- Zn<sub>4</sub>Cd<sub>2</sub>S<sub>3</sub>Se<sub>3</sub> (Pmm2), neutral selenium-site vacancy (site 2 of 3), vs. pure elements, 24 atoms/cell: r²SCAN+SOC (remark: doubtful: it includes the strain energy of another functional's geometry) formation energy E<sub>f</sub> 3.8 eV